Calculated properties

crystal & space group & method & remark & result & experiment \\
\hline
SbPS$_{4}$ (antimony thiophosphate) & P$\bar{1}$, triclinic & r2SCAN+D4 & - & static dielectric constant κ 29.4 & - \\
Ba$_{4}$Ti$_{5}$P$_{2}$O$_{9}$ & P4/mmm, tetragonal & r2SCAN, for the best-conducting or the mean polarisation & above a zero of ε1 at 1.38 eV that is too damped to count & first plasmon energy E$_{p}$ (best-conducting or mean polarisation) 12.55 eV & - \\
chalcopyrite CuAlSe2 & I-42d & r2SCAN & - & net magnetic moment μ 0.00 μ_B/atom & - \\
RbCr$_{3}$As$_{3}$ & P2$_{1}$/m, monoclinic & r2SCAN & - & atomic volume 23.9 Å³/atom & - \\
K$_{2}$Sr(CO$_{3}$)$_{2}$ & R$\bar{3}$m, rhombohedral & r2SCAN & - & ion-clamped dielectric constant 2.41; wavenumber of the softest optical phonon 71 cm⁻¹; highest Γ-point phonon frequency including LO–TO splitting 1548 cm⁻¹; Pekar factor 1/ε$_{∞}$ − 1/ε_0 0.262 & - \\
SrAuSn3 & P4/nmm & r2SCAN & - & net magnetic moment μ 0.00 μ_B/atom & - \\
Mg2Ti2CO3 & R-3m & r2SCAN & - & theoretical density 4.39 g/cm3; cohesive energy (E$_{coh}$) 6.08 eV per atom; Fermi-level density of states 0.255 per eV per atom & - \\
Cs$_{2}$Zn$_{10}$P$_{3}$I$_{13}$ & Cm, monoclinic & HSE06 & - & theoretical energy gap 3.22 eV & - \\
KBH4 & P3m1 & r2SCAN & - & formation energy per atom -0.43 eV per atom & KBH4 (Fm-3m): formation enthalpy = -55.5 kcal/mol (298 K) \\
BiBr$_{2}$F & Pmmn, orthorhombic & HSE06+D3 & - & theoretical direct band gap 3.40 eV; theoretical density 6.31 g/cm3; decomposition energy ΔE$_{d}$ (compound minus competing phases) 54 meV atom⁻¹ & - \\
LiHgBS3 & P-6c2 & r2SCAN+rVV10 & - & formation energy per atom -0.66 eV per atom & - \\
La2Pt & Pnma & PBEsol & - & formation energy per atom -0.77 eV per atom & - \\